formula & case & functional & remark & mean optical dielectric constant \\
\hline
polar orthorhombic (Pca21) HfO2 with Gd on 6.25% of the cation sites and compensating vacancies on 1.56% of the O sites & stress-free, one quasi-random Hf30Gd2O63 cell & r²SCAN & not checked against measurements & 4.66 \\
B-doped monoclinic Hf0.5Zr0.5O2 (P21/c) with B on 6.25% of cation sites and charge-compensating vacancies on 1.56% of O sites & σ = 0, single SQS configuration, Hf15Zr15B2O63 & HSE06 & not checked against measurements & 4.25 \\
tetragonal (P42/nmc) ZrO2 with Bi on 6.25% of the cation sites and compensating vacancies on 1.56% of the O sites & stress-free, one quasi-random Zr30Bi2O63 cell & r²SCAN & not checked against measurements; the tetragonal cell is distorted, and is tetragonal only on average & 5.14 \\
monoclinic (P21/c) Hf0.5Zr0.5O2 with Ba on 9.38% of the cation sites and compensating vacancies on 4.69% of the O sites & stress-free, one quasi-random Zr15Hf14Ba3O61 cell & r²SCAN & not checked against measurements & 4.62 \\
tetragonal ZrO2:Ti (P42/nmc, Ti at 6.25% of cations) & polar-phase (111) in-plane lattice, ε∥ = -3%, this phase in its lowest-energy epitaxial orientation, single quasirandom Zr30Ti2O64 supercell & LDA & not checked against measurements & 5.58 \\
Pca2₁ HfO2 with 3.12% Ba on cation sites, compensated by vacancies on 1.56% of O sites & σ = 0, single SQS configuration, Hf31BaO63 & r²SCAN & not checked against measurements & 4.68 \\
Gd-doped, O-deficient tetragonal ZrO2 (P42/nmc) with Gd on 6.25% of cation sites and compensating vacancies on 1.56% of O sites & polar-phase (001) in-plane lattice, ε∥ = -3%, this phase in its lowest-energy epitaxial orientation, single quasirandom Zr30Gd2O63 supercell & PBEsol & not checked against measurements & 5.52 \\
Cr-doped monoclinic HfO2 (P21/c) with Cr on 6.25% of cation sites and charge-compensating vacancies on 1.56% of O sites & σ = 0, single SQS configuration, Hf30Cr2O63 & LDA & not checked against measurements & 5.07 \\
Ca-doped, O-deficient tetragonal HfO2 (P42/nmc) with Ca on 6.25% of cation sites and compensating vacancies on 3.12% of O sites & polar-phase (001) in-plane lattice, ε∥ = +2%, this phase in its lowest-energy epitaxial orientation, single quasirandom Hf30Ca2O62 supercell & LDA & not checked against measurements; the tetragonal cell is distorted, and is tetragonal only on average & 4.99 \\
sub-stoichiometric tetragonal HfO2 (P42/nmc) with 1.56% uncompensated vacancies on O sites & epitaxially matched to polar-phase (001) at -2% in-plane biaxial strain, oriented to minimize its own energy, Hf32O63 cell & LDA & not checked against measurements & 5.42 \\
gadolinium and cerium co-doped monoclinic HfO2 (P21/c) on 12.5% and 6.25% of cation sites respectively, with 3.12% of O sites vacant for charge compensation & σ = 0, single SQS configuration, Hf26Gd4Ce2O62 & r2SCAN+rVV10 & not checked against measurements & 4.59 \\
Pca2₁ ZrO2 with 12.5% Sm on cation sites, compensated by vacancies on 3.12% of O sites & σ = 0, single SQS configuration, Zr28Sm4O62 & PBEsol & not checked against measurements; a more distorted form of the stress-free polar phase is lower & 5.32 \\
lanthanum and tantalum co-doped ZrO2, monoclinic P21/c polymorph, 12.5% and 12.5% of cation sites respectively & σ = 0, single SQS configuration, Zr24La4Ta4O64 & HSE06 & not checked against measurements & 4.52 \\
tetragonal Hf0.5Zr0.5O2:Ce (P42/nmc, Ce at 6.25% of cations) & polar-phase (111) in-plane lattice, ε∥ = +2%, this phase in its lowest-energy epitaxial orientation, single quasirandom Hf15Zr15Ce2O64 supercell & LDA & not checked against measurements; the tetragonal cell is distorted, and is tetragonal only on average & 5.49 \\
In- and Nb-codoped o-Hf0.5Zr0.5O2 (Pca2₁), In at 12.5% and Nb at 12.5% of the cation sublattice & σ = 0, single SQS configuration, Hf12Zr12In4Nb4O64 & HSE06 & not checked against measurements & 4.66 \\
scandium and tantalum co-doped HfO2, monoclinic P21/c polymorph, 6.25% and 6.25% of cation sites respectively & σ = 0, single SQS configuration, Hf28Sc2Ta2O64 & r²SCAN & not checked against measurements & 4.61 \\
ZrO2:Ce (P21/c monoclinic, Ce on 12.5% of cation sites) with the dopants filling neighbouring cation layers in turn, the layers normal to the b axis of the polar phase & Zr28Ce4O64 periodic cell, no epitaxial constraint, relaxed lattice & HSE06 & not checked against measurements & 4.63 \\
tetragonal Hf0.5Zr0.5O2:Ce (P42/nmc, Ce at 12.5% of cations) & σ = 0, single SQS configuration, Hf14Zr14Ce4O64 & r²SCAN & not checked against measurements; the tetragonal cell is distorted, and is tetragonal only on average & 5.18 \\
Ba-doped, O-deficient tetragonal Hf0.25Zr0.75O2 (P42/nmc) with Ba on 6.25% of cation sites and compensating vacancies on 3.12% of O sites & σ = 0, single SQS configuration, Zr23Hf7Ba2O62 & HSE06 & not checked against measurements; the tetragonal cell is distorted, and is tetragonal only on average & 4.58 \\
tetragonal (P42/nmc) ZrO2 with Sc on 3.12% of the cation sites and F on 1.56% of the anion sites & stress-free, one quasi-random Zr31ScO63F cell & HSE06 & not checked against measurements & 4.69 \\
yttrium–titanium co-doped tetragonal ZrO2 (P42/nmc), on 6.25% and 3.12% of cation sites respectively, with 1.56% of O sites vacant as compensation & σ = 0, single SQS configuration, Zr29Y2TiO63 & r²SCAN & not checked against measurements & 5.03 \\
tetragonal (P42/nmc) HfO2 with Er on 6.25% of the cation sites and compensating vacancies on 1.56% of the O sites & clamped to the polar phase's (001) plane at 0% biaxial strain, in its own lowest orientation, one quasi-random Hf30Er2O63 cell & r²SCAN & not checked against measurements; the tetragonal cell is distorted, and is tetragonal only on average & 4.63 \\
yttrium–scandium co-doped tetragonal ZrO2 (P42/nmc), on 3.12% and 3.12% of cation sites respectively, with 1.56% of O sites vacant as compensation & σ = 0, single SQS configuration, Zr30YScO63 & r²SCAN & not checked against measurements & 5.02 \\
Cd-doped monoclinic Hf0.5Zr0.5O2 (P21/c) with Cd on 3.12% of cation sites and charge-compensating vacancies on 1.56% of O sites & σ = 0, single SQS configuration, Zr16Hf15CdO63 & r²SCAN & not checked against measurements & 4.67 \\
t-phase (P42/nmc) ZrO2 with Si dopants on 6.25% of cation sites and non-charge-compensating vacancies on 1.56% of O sites & σ = 0, single SQS configuration, Zr30Si2O63 & r2SCAN+rVV10 & not checked against measurements & 5.18 \\
N-doped tetragonal (P42/nmc) HfO2 with N on 3.12% of anion sites and charge-compensating O vacancies on 1.56% of O sites & Hf32O61N2 periodic cell, no epitaxial constraint, relaxed lattice & HSE06 & not checked against measurements; the tetragonal cell is distorted, and is tetragonal only on average & 4.52 \\
HfO2 in the monoclinic P21/c structure, cation sublattice 12.5% occupied by Mo and 6.25% vacant to compensate the dopant charge & σ = 0, single SQS configuration, Hf26Mo4O64 & HSE06 & not checked against measurements & 4.40 \\
Sr-doped, O-deficient tetragonal HfO2 (P42/nmc) with Sr on 6.25% of cation sites and compensating vacancies on 3.12% of O sites & polar-phase (111) in-plane lattice, ε∥ = +2%, this phase in its lowest-energy epitaxial orientation, single quasirandom Hf30Sr2O62 supercell & r²SCAN & not checked against measurements; the tetragonal cell is distorted, and is tetragonal only on average & 4.57 \\
tetragonal (P42/nmc) Hf0.5Zr0.5O2 with Ca on 3.12% of the cation sites, compensating vacancies on 1.56% of the O sites and uncompensated vacancies on 3.12% of the O sites & stress-free, one quasi-random Zr16Hf15CaO61 cell & r²SCAN & not checked against measurements; the tetragonal cell is distorted, and is tetragonal only on average; the atoms moved further after the cell was relaxed, which leaves some stress & 5.22 \\
yttrium and silicon co-doped monoclinic ZrO2 (P21/c) on 6.25% and 3.12% of cation sites respectively, with 1.56% of O sites vacant for charge compensation & σ = 0, single SQS configuration, Zr29Y2SiO63 & r²SCAN & not checked against measurements & 4.69 \\
tetragonal (P42/nmc) HfO2 with Co on 3.12% of the cation sites and compensating vacancies on 1.56% of the O sites & stress-free, one quasi-random Hf31CoO63 cell & LDA & not checked against measurements; the cell is held, and may deform if free & 5.24 \\
polar orthorhombic (Pca21) HfO2 with Gd on 3.12% of the cation sites and F on 1.56% of the anion sites & stress-free, one quasi-random Hf31GdO63F cell & LDA & not checked against measurements & 5.11 \\